DFT results

r2SCAN gives hafnium on the titanium site (Hf_Ti) in Bi4 Ti1 (No. 15) (1 in 6) a substitution energy of 0.23 eV.